Q: What does BEEF-vdW give for the (110) surface of IrPdCuGa [F-43m] (10.6 Å film) (remark: doubtful: it includes the strain energy of another functional's geometry)?
A: The surface energy is 1.5 J/m2.

Q: What does HSE06 give for the (11-20) surface of Mg1 Ti5 [P-6m2] (7.3 Å film) (remark: doubtful: it includes the strain energy of another functional's geometry)?
A: The surface energy is 1.8 J/m2.

Q: What does r2SCAN+D3(BJ) give for the (001) surface of In6 Ti5 [Immm] (19.8 Å film)?
A: The surface energy is 1.7 J/m2.

Task: estimate the HSE06 result for the (010) surface of O7 Ti2 V2 [P-1] (5.0 Å film) (remark: doubtful: the reference from which the result counts may be unsound).
Answer: surface energy 0.6 J/m2

Task: estimate the PET-OMat-S (machine-learned potential) result for the (0001) surface of In7 Mg2 [P-31m] (14.4 Å film).
Answer: surface energy 0.4 J/m2

Q: What does r²SCAN give for the (001) surface of Pt1 Y2 [Pnma] (13.1 Å film)?
A: The surface energy is 1.0 J/m2.

Q: What does PET-OMat-S (machine-learned potential) give for the (101) surface of Ni2 Si3 Ti1 [I4/mmm] (11.0 Å film)?
A: The surface energy is 1.8 J/m2.

Q: What does HISS give for the (110) surface of In1 Rh1 Ru1 Ti1 [F-43m] (8.8 Å film) (remark: doubtful: it includes the strain energy of another functional's geometry)?
A: The surface energy is 2.4 J/m2.

Q: What does PBEsol give for the (100) surface of Au4Cu [I4/m] (12.8 Å film)?
A: The surface energy is 1.4 J/m2.
Experimentally, Cu0.2Au0.8 (alloy) has a mean surface energy of 1.14 J/m² (1123 K).

Q: What does N12 give for the (100) surface of Ge1 Mn1 Pr1 [P4/nmm] (4.0 Å film) (remark: doubtful: it includes the strain energy of another functional's geometry)?
A: The surface energy is 1.4 J/m2.

Task: estimate the HSE06 result for the (0001) surface of Al4 Pt2 Ti1 [R-3m] (13.8 Å film) (remark: doubtful: it includes the strain energy of another functional's geometry).
Answer: surface energy 1.5 J/m2

Q: What does r²SCAN give for the (0001) surface of GaAlP2 [R-3m] (12.9 Å film)?
A: The surface energy is 1.6 J/m2.

Task: estimate the SevenNet-l3i5 (machine-learned potential) result for the (101) surface of tetragonal YNbO4 [I41/a] (9.3 Å film).
Answer: surface energy 1.0 J/m2

Q: What does r²SCAN give for the (10-10) surface of ReB2-type RuB2 (10.0 Å film)?
A: The surface energy is 2.3 J/m2.

Task: estimate the HSE06 result for the (110) surface of HfAgCuIn [F-43m] (6.9 Å film) (remark: doubtful: it includes the strain energy of another functional's geometry).
Answer: surface energy 1.3 J/m2

Q: What does r2SCAN+D3(BJ)-ATM give for the (11-20) surface of F6 K1 P1 [R-3] (14.6 Å film)?
A: The surface energy is 0.2 J/m2.

Task: estimate the LDA result for the (010) surface of Cd3 S3 Te1 Zn1 [Cm] (8.3 Å film) (remark: doubtful: it includes the strain energy of another functional's geometry).
Answer: surface energy 0.4 J/m2

Q: What does r²SCAN give for the (100) surface of Cu1 Si2 Zr1 [P4/nmm] (3.7 Å film) (remark: doubtful: it includes the strain energy of another functional's geometry)?
A: The surface energy is 1.8 J/m2.

Q: What does PET-MAD-S 1.6 (machine-learned potential) give for the (101) surface of Ca1 Sr4 Zn1 [P4/mmm] (11.5 Å film)?
A: The surface energy is 0.5 J/m2.

Q: What does HSE06 give for the (11-20) surface of O1 Sr1 Te1 Zn1 [P63mc] (6.2 Å film)?
A: The surface energy is 0.5 J/m2.

Task: estimate the PET-OMat-S (machine-learned potential) result for the (100) surface of Np [P4/nmm] (9.1 Å film).
Answer: surface energy 1.5 J/m2

Q: What does MS1 give for the (11-20) surface of Mg2 S3 Te2 Zn3 [R3m] (8.2 Å film) (remark: doubtful: it includes the strain energy of another functional's geometry)?
A: The surface energy is 0.3 J/m2.

Q: What does rev-vdW-DF2 give for the (110) surface of Pd2 Pt4 V1 [C2/m] (10.5 Å film) (remark: doubtful: it includes the strain energy of another functional's geometry)?
A: The surface energy is 2.3 J/m2.

Q: What does HSE06 give for the (010) surface of ordered In0.5Ga0.5P [Cm] (6.0 Å film)?
A: The surface energy is 0.8 J/m2.